{"compound": "SnHgTl2Se4", "space_group": "I-42m", "method": "r²SCAN, of the electrons alone", "birefringence Δn": 0.233, "refractive index": 3.045}